Computed values

Within PBEsol + Boltzmann transport with electron-phonon scattering, L10 PtHg (remark: the same calculation in r2SCAN missed its lab check on Hall coefficients for a constant mean free path) is found to have an ordinary weak-field Hall coefficient at 295 K (negative if electron-like) (field along a) of -0.570 ×10⁻¹⁰ m³/C, an ordinary weak-field Hall coefficient at 295 K (negative if electron-like) (field along c) of 0.839 ×10⁻¹⁰ m³/C, an ordinary weak-field Hall coefficient at 295 K (negative if electron-like) (averaged over directions) of -0.100 ×10⁻¹⁰ m³/C and a phonon-limited Hall mobility at 295 K (from the means over directions) of 2.5 cm²/(V s).